the gas-phase dissociative electron attachment e⁻ + CH2F → CH2⁻ + F
functional: PBE0-D3(BJ)//ωB97X-D3(BJ)
remark: not checked against measurements
thermochemical onset at 0 K: 4.57 eV

OH-terminated amorphous HfO2 (6.7 OH nm⁻²), reaction Hf(NEtMe)4 → HfC12H32N4(H)* (in which the surface's O-H bond parts, with what it took from the surface in brackets; Hf(NEtMe)4 = tetrakis(ethylmethylamido)hafnium) at a full inhibitor layer of aniline (bound by aniline + OH* → C6H6N* + H2O; 4.2 per nm²), less one molecule per cell,, 1.19 nm² supercell
functional: ωB97M-V//r²SCAN+rVV10
remark: not checked against measurements; one patch of a glass that a learned potential made
ΔE‡ relative to the separated reactants: -0.92 eV
ΔETS, inhibited minus uninhibited surface, each at its best site: 0.73 eV
reaction energy to the adsorbed products, relative to the separated reactants: -1.42 eV

Ge, F_i, at the measured lattice, charge +1, C2 symmetry
functional: DFT (PBEsol)
⟨d(F–Ge)⟩ (defect F, 2 neighbors, 64-site cell, 1 k-point): 1.927 Å

Ti5Si3 (P6_3/mcm), O trapped at a vacancy of Ti, minimum-energy V_Ti site, O neighbors: 5 Ti
functional: DFT (r2SCAN)
remark: rough, from a coarse k-mesh
relaxation volume: -2.1 Å3

aqueous cleavage of the Al-O bond of [AlF2(H2O)3-OH2]⁺ by water, solvent exchange reaction in pure water, 3 more waters included explicitly
functional: ωB97M-V/SMD//B3LYP-D4
remark: this method missed its lab check; the change with temperature is unreliable; ωB97M-V's barriers on metals are below measured ones
Gibbs free energy barrier at 80 °C (largest rise from the reactants or any preceding minimum): 37.8 kJ/mol
log10 of the reaction rate per bond in 1/s from the Eyring equation for pure water at 80 °C: 7.3
Gibbs free energy barrier at 160 °C (largest rise from the reactants or any preceding minimum): 52.4 kJ/mol
log10 of the reaction rate per bond in 1/s from the Eyring equation for pure water at 160 °C: 6.6

gas-phase dissociative ionization e⁻ + AlH(OMe)2 → AlH(OMe) + OCH3⁺ (rearranged) + 2 e⁻
functional: B2GP-PLYP-D3(BJ)//ωB97X-D3(BJ)
remark: not checked against measurements
thermochemical onset at 0 K: 12.11 eV

gas-phase dissociative ionization e⁻ + ZrCl4(SMe2) → ZrCl3(SMe2) + Cl⁺ + 2 e⁻
functional: r²SCAN-D4//ωB97X-D3(BJ)
remark: not checked against measurements
thermochemical onset at 0 K: 17.77 eV

β-Si3N4(0001) bearing 6.0 NH2 groups and 6.0 NH groups per nm², reaction N-H* + N-SiH2I* → (N)2SiH2* + HI (later ligand exchange; following N-H* + SiH2I2 → N-SiH2I* + HI; the grafted Si is bonded to one NH of the surface), 1.50 nm² surface cell
functional: r²SCAN+rVV10
remark: not checked against measurements
energy of reaction to the separated products: 1.08 eV
surface reaction energy excluding product desorption: 0.02 eV
desorption energy of the gaseous product: 1.06 eV

oxygen vacancy near the a-SiO2/a-InGaZnO4 interface (model 2), 1.2 Å into the amorphous InGaZnO4 from interface 1, total charge +1, reaction: H in the O vacancy → the vacancy + H on a nearby anion
functional: DFT (r2SCAN)
remark: one path at one site in one model; the products have a lower arrangement; not checked against measurements
Ea,rev: 0.60 eV
energy change of the reaction (products minus reactants): 0.75 eV

amorphous In-Ga-Zn oxide (In:Ga:Zn = 4:1:1), In atom (bonded to 6 O; 3.81 Å from the defect) at an O vacancy (charge 0; the missing O was bonded to 2 In, 1 Ga and 1 Zn; nearest metals Ga at 1.3 Å, In at 2.0 Å, In at 2.4 Å, Zn at 2.5 Å and In at 3.5 Å)
functional: DFT (r2SCAN)
remark: such values missed their lab check, which had only other elements; a learned potential made the glass
¹¹⁵In quadrupolar coupling constant C_Q: 250 MHz
ηQ: 0.86

reaction cyclo[CH(SiI)CHCHCHCH]* → (Cp)* + SiI* on Si-terminated Mo3Si(110)
functional: harmonic transition-state theory on r²SCAN+rVV10//rev-vdW-DF2
remark: the same calculation in rev-vdW-DF2 missed its lab check on barriers; the barrier may be far too high, as the path may not begin at the reactant's lowest pose; no saddle was found on the path
decadic logarithm of the forward rate coefficient in s⁻¹ at 200 °C: 6.6
decadic logarithm of the forward rate coefficient in s⁻¹ at 300 °C: 7.9
decadic logarithm of the forward rate coefficient in s⁻¹ at 400 °C: 8.8
log10 of the reverse rate constant in s⁻¹ at 300 °C, per site at unit coverages: 7.3

AlN(10-10) with NH2 on every surface Al and H on every surface N, one per atom, reaction N-H* + N-Hf(NH2)3* → (N)2Hf(NH2)2* + NH3 (condensation; following N-H* + HfCl4 → N-HfCl3* + HCl and then N-HfCl3* + NH3 → N-HfCl2(NH2)* + HCl and then N-HfCl2(NH2)* + NH3 → N-HfCl(NH2)2* + HCl and then N-HfCl(NH2)2* + NH3 → N-Hf(NH2)3* + HCl; the grafted Hf is bonded to one NH and one NH2 of the surface), 0.93 nm² surface cell
functional: transition-state theory on ωB97M-V//r²SCAN+rVV10
remark: not checked against measurements; the products lie above the transition state
log10 of the rate constant in s⁻¹ at 100 °C: 4.8
log10 of the rate constant in s⁻¹ at 200 °C: 6.3
log10 of the rate constant in s⁻¹ at 300 °C: 7.3
log10 of the rate constant in s⁻¹ at 400 °C: 8.1

α-cristobalite SiO2(101) with 4.9 single Si-OH groups per nm², reaction O-SiH2(NEt2)* + H2O + H2O → O-SiH2(OH)* + HNEt2 + H2O (co-reactant's ligand exchange; following O-H* + SiH2(NEt2)2 → O-SiH2(NEt2)* + HNEt2; the grafted Si is bonded to one O of the surface), 1.63 nm² surface cell
functional: RPBE//r²SCAN+rVV10
remark: r2SCAN+rVV10 missed its lab check on barriers; a higher saddle may lie on the way
activation barrier relative to the adsorbed state: 1.21 eV
ΔETS with reactants at infinite separation as reference: 0.62 eV
reverse barrier height with respect to an intermediate: 0.96 eV

Mo (Im-3m), cleavage on the (100) plane, interlayer spacing 1.58 Å at the cleavage plane
functional: PBEsol on rescaled r²SCAN geometries
remark: not checked against measurements; may be of another magnetic state
work of cleavage into two relaxed (1×1) surfaces: 7.18 J m⁻²
unrelaxed work of separation (both surfaces combined): 7.75 J m⁻²
critical stress σc for rigid cleavage, estimated at the r²SCAN peak-stress opening: 43.1 GPa

intermediate state in Si-O bond cleavage by F⁻(aq) in SiO2 modeled as the cluster Si(OH)3-OSi(OH)3, 6 further explicit waters, etchant at 1 mol/L, associative path; at this point: adduct
functional: ωB97M-V/SMD//B3LYP-D4
WBI of the Si–O bond to the leaving group: 0.65
intrinsic atomic orbital (IAO) charge on the Si center: 1.90 e
q_IAO(leaving O): -1.02 e
Si-F WBO (newly formed bond): 0.43

MoC (P-6m2), Cu migration by the vacancy mechanism, on C's site, paired with a vacancy of C, rich limits set by the pure elements or spontaneous vacancies, ignoring other compounds
functional: DFT (r2SCAN)
remark: this method missed its lab check; diffusion in real samples may be far faster
Mo-rich activation energy for diffusion via equilibrium vacancies: 3.37 eV
C-rich activation energy for diffusion via equilibrium vacancies: 3.80 eV

F on O's site in amorphous InGaZnO4, at an O site originally bonded to Ga at 1.86 Å, Ga at 1.90 Å, Zn at 2.06 Å, In at 2.29 Å
functional: DFT (r2SCAN)
remark: a learned potential made the glass; not checked against measurements; one site in one model; the ion has left its site, so it's more like an interstitial near a neutral vacancy
charge-state transition level (+/−) under the CBM: -0.83 eV

a 4-layer stack of WS2 in AbA BcB AbA BaB stacking, sites lettered from the bottom, anions in capitals
functional: DFT-LDA
remark: not checked against measurements
avg. ESP at layer 2 atoms minus avg. ESP at layer 1 atoms (bottom-up numbering): -65.6 mV
avg. ESP at layer 3 atoms minus avg. ESP at layer 2 atoms (bottom-up numbering): 76.9 mV
avg. ESP at layer 4 atoms minus avg. ESP at layer 3 atoms (bottom-up numbering): -12.3 mV

biaxially strained Cl-covered Si(001)-(2×1), ε = −3.0%, reaction SiH4(g) + Cl* → H* + SiH3Cl(g) (exchange with a surface group; the two bonds swap partners) at a surface Si atom, 2.22 nm² surface cell
functional: ωB97M-V//r²SCAN+rVV10
remark: not checked against measurements; includes a rearrangement after desorption
desorption energy of the gaseous product: -0.17 eV

OH-terminated amorphous Ta2O5 (4.7 OH nm⁻²), reaction Ru(tmm)(CO)3 → Ru(tmm)(CO)2* + CO (Ru(tmm)(CO)3 = tricarbonyl(trimethylenemethane)ruthenium) at a full inhibitor layer of (dimethylamino)trimethylsilane (bound by SiMe3(NMe2) + H* → SiC3H9* + C2H7N; 3.9 per nm²), 1.27 nm² periodic slab, gas held at 10 Pa
functional: transition-state theory on ωB97M-V//r²SCAN+rVV10
remark: not checked against measurements; from a constrained structure, not a true saddle; one patch of a glass that a learned potential made; the slab has a lower form; with estimated vibrations
Arrhenius activation energy of the reaction from the adsorbed state at 250 °C: 5.69 eV
log10 of the first-order rate constant for reaction of the adsorbed species, in s⁻¹, at 250 °C: -42.0
log10 of the probability of reaction per gas-surface collision at 250 °C: -54.7

GaP, Ta_Ga, neutral charge state, spin moment 2 μB, defect density 1×10²⁰ cm⁻³
functional: HSE06 (partly with r²SCAN force constants) + T-matrix and Boltzmann transport
remark: the same calculation in r2SCAN missed its lab check; leaves out scattering by the defect's spin or reorientation; from a small supercell, whose images affect the defect strongly
mean phonon scattering rate at 0.5 THz due solely to defect-induced IFC changes: 0.0088 ns⁻¹
mean phonon scattering rate at 1 THz due solely to defect-induced IFC changes: 0.16 ns⁻¹
mean phonon scattering rate at 1.5 THz due solely to defect-induced IFC changes: 0.96 ns⁻¹
mean phonon scattering rate at 2 THz due solely to defect-induced IFC changes: 4.1 ns⁻¹
mean phonon scattering rate at 3 THz due solely to defect-induced IFC changes: 33 ns⁻¹

an isolated pair of neutral Mn and Hg atoms, lowest electronic state found, spin-unrestricted
functional: scalar-relativistic r²SCAN
expectation value of S² at a separation of 0.7 Å: 3.76
expectation value of S² at a separation of 0.8 Å: 3.76
expectation value of S² at a separation of 0.9 Å: 3.76
expectation value of S² at a separation of 1 Å: 3.76
expectation value of S² at a separation of 1.1 Å: 3.76
expectation value of S² at a separation of 1.2 Å: 3.76

adsorbed PO on Ni/Si-terminated NiSi(111)
functional: optB88-vdW//rev-vdW-DF2
remark: the same calculation in rev-vdW-DF2 missed its lab check
energy of formation from H2O(g), PH3(g) and H2(g): -1.81 eV

clean copper (111) surface, reaction HfCp(NMe2)3 → Hf(C5H5)(NMe2)2* + NMe2* (HfCp(NMe2)3 = (cyclopentadienyl)tris(dimethylamido)hafnium) at a full inhibitor layer of acetylacetone (enol) (bound by Hacac → C5H7O2* + ½ H2; 2.7 per nm²), less one molecule per cell,, 1.48 nm² periodic slab, gas held at 10 Pa
functional: transition-state theory on rev-vdW-DF2//r²SCAN+rVV10
remark: not checked against measurements; an unconfirmed saddle; the inhibitors move aside, over an unknown barrier; the product can fall back, so it assumes a further step that takes 1 s; with estimated vibrations
log10 of the site-normalised net rate (s⁻¹) at 150 °C, parallel reactions not considered: -21.8
log10 of the site-normalised net rate (s⁻¹) at 250 °C, parallel reactions not considered: -20.9
log10 of the site-normalised net rate (s⁻¹) at 350 °C, parallel reactions not considered: -20.3